First-principles data

According to DFT-PBEsol, CaMg<sub>4</sub>Sc (space group R3m, no. 160) has a N(E) within ~0.4 eV of E<sub>F</sub> of 0.946 states/eV per atom.